formula	system	functional	remark	log10 of net reaction events per site per second at 150 °C, disregarding competing reactions	log10 of net reaction events per site per second at 250 °C, disregarding competing reactions	log10 of net reaction events per site per second at 350 °C, disregarding competing reactions
a-HfO₂ (6.7 OH/nm²)	reaction O-H* + Hf(NEtMe)4 → O-Hf(NEtMe)3* + HNEtMe (Hf(NEtMe)4 = tetrakis(ethylmethylamido)hafnium) at a full inhibitor layer of aniline (bound by aniline + OH* → C6H6N* + H2O; 4.2 per nm²), less one molecule per cell,, cell footprint 1.19 nm², gas pressure set to 10 Pa	transition-state theory on r2SCAN+rVV10	not checked against measurements; a surface atom is drawn up, over an unknown barrier; an unconfirmed saddle; crowded by its periodic images; one patch of a glass that a learned potential made; with estimated vibrations	-8.5	-7.7	-7.2